Calculated properties

Calculations on Zr6PtPb [Pm-3] with r²SCAN yield an electrical resistivity of a square nanowire 8 nm wide at 300 K (r2SCAN) of 98.7 uOhm cm.
Calculations on Ir9Si5 [P-3m1] with r²SCAN yield an electrical resistivity of a square nanowire 8 nm wide at 300 K (r2SCAN) of 22.2 uOhm cm.
With r²SCAN, we obtain for V3Be7Si2 [R3m] an electrical resistivity of a square nanowire 8 nm wide at 300 K (r2SCAN) of 44.2 uOhm cm.
Calculations on Pd2AuZn [P4/mmm] with r²SCAN yield an electrical resistivity of a square nanowire 8 nm wide at 300 K (r2SCAN) of 23.1 uOhm cm.
With r²SCAN, we obtain for LiScPt [Cmcm] an electrical resistivity of a square nanowire 8 nm wide at 300 K (r2SCAN) of 55.4 uOhm cm.
Calculations on Zr4N3 [P63/mmc] with r²SCAN yield an electrical resistivity of a square nanowire 8 nm wide at 300 K (r2SCAN) of 39.8 uOhm cm.
Calculations on fluorite-type ScH2 with r²SCAN yield an electrical resistivity of a square nanowire 8 nm wide at 300 K (r2SCAN) of 24.0 uOhm cm.
Calculations on NaPtGa2Al4 [P4/mmm] with r²SCAN yield an electrical resistivity of a square nanowire 8 nm wide at 300 K (r2SCAN) of 23.5 uOhm cm.
With r²SCAN, we obtain for CaCu9Zn4 [I4/mcm] an electrical resistivity of a square nanowire 8 nm wide at 300 K (r2SCAN) of 19.3 uOhm cm.
With r²SCAN, we obtain for MoZnAl2 [I4/mmm] an electrical resistivity of a square nanowire 8 nm wide at 300 K (r2SCAN) of 74.9 uOhm cm.
With r²SCAN, we obtain for ScCuAl4 [P4/mmm] an electrical resistivity of a square nanowire 8 nm wide at 300 K (r2SCAN) of 24.4 uOhm cm.
Calculations on Sc7O8 [Fm-3m] with r²SCAN yield an electrical resistivity of a square nanowire 8 nm wide at 300 K (r2SCAN) of 42.1 uOhm cm.
With r²SCAN, we obtain for SrCu8Au4Zn [I4/mcm] an electrical resistivity of a square nanowire 8 nm wide at 300 K (r2SCAN) of 25.5 uOhm cm.